Calculated properties

1. Sc2Ti2Se7 in #12: revTPSS theoretical band gap 0.35 eV
2. TcN in #221, under an applied pressure of 6 GPa: GGA-PBEsol theoretical band gap 0.00 eV
3. IrRhCu6 in #187, under an applied pressure of 8 GPa: GGA-PBEsol theoretical band gap 0.00 eV
4. CsKTeCl6 in #216, [110] axis strained by +2%, remaining dimensions unchanged: HSE06@PBE theoretical band gap 3.47 eV